Calculated properties

W3Co2Al3 (space group P-62m), +2.4% biaxial strain in the (11-20) plane, other dimensions held by HISS -> calculated E_gap 0.00 eV
BiI2 (space group C2/m) by PBEsol+D3 -> calculated Eg (direct) 0.635 eV
Ti4RuRh (space group P4/mmm) by PET-OMat-S (machine-learned potential) -> volume 15.4 Å^3/atom
CaBi2O6 (space group P-31m) by DFT (r2SCAN) -> bulk modulus K 91 GPa
Sr4Zn2N2AsP (space group Pm) by PBEsol+D3(BJ) (remark: doubtful: it includes the strain energy of another functional's geometry) -> formation energy -0.89 eV/atom
Na2UBr6 (space group Fm-3m) by TM -> maximum spin magnetic moment on a single atom 2.104 Bohr magnetons
TlGa3Al3Sb7 (space group R3m) by DFT (r2SCAN) -> density 5.273 g/cm³, avg. NN distance rNN 2.678 Å, length of lattice vector a 4.408 Å, lattice constant c 75.63 Å, ⟨d⟩ from the Tl site to its 4 NNs 2.814 Å
BaBiSeS (space group R3m) by WC -> DOS near EF (about ±0.2 eV) 0.465 states/eV per atom, Fermi-surface average of vF 4.524 10⁵ m/s
Ir2Ni2Ge3Si (space group Pm) by DFT-PBEsol -> DOS near EF (about ±0.2 eV) 0.272 states/eV per atom
Hf8Ir4As3P (space group Cm) by PET-OMat-S (machine-learned potential) -> Voigt–Reuss–Hill shear modulus 64.53 GPa, Young's modulus (Voigt–Reuss–Hill average) 168.9 GPa, polycrystalline Poisson's ratio ν (Hill average) 0.309, longitudinal wave velocity of the polycrystalline aggregate 4.143 km s⁻¹, speed of sound (shear waves, polycrystal) 2.178 km s⁻¹, Debye temperature from elastic constants 273.1 K
Co4Al3Si (space group P4/mmm), under an applied pressure of 2.5 GPa by DFT-PBEsol -> DOS near EF (about ±0.2 eV) 0.521 states/eV per atom, spin polarisation of the electronic states near the Fermi level 18.56 %, maximum spin magnetic moment on a single atom 0.434 Bohr magnetons, magneto-crystalline anisotropy energy per atom (positive values indicate an easy axis) 0.000 meV per atom, E_MCA/V (easy axis positive) -0.003 MJ/m³, mL (most magnetic element) 0.007 Bohr magnetons
Zn2Si2PSb2As (space group C2), (001) biaxial strain, ε = +4.5% by CHGNet 0.3.0+D3(BJ) (machine-learned potential) (remark: doubtful: it relaxed to a cell whose proportions differ from the given one's by over 8%) -> strain energy Es 8.071 meV per atom, mean biaxial stress (tension positive) 1.446 GPa
Ta2Se5 (space group Pmmn) by r²SCAN+rVV10 -> calculated E_gap 0.84 eV
Pt2ZnAl2 (space group P-3m1), under an applied pressure of 8 GPa by hybrid DFT (HSE06) -> volume 15.3 Å^3/atom
Cr4CoGaS8 (space group F-43m) by DFT-PBEsol (remark: doubtful) -> DOS near EF (about ±0.4 eV) 0.474 states/eV per atom, spin polarisation of the electronic states near the Fermi level 50.76 %, maximum spin magnetic moment on a single atom 2.658 Bohr magnetons
Sr2TeCl2 (space group P-3m1) by rev-vdW-DF2 -> formation energy -2.33 eV/atom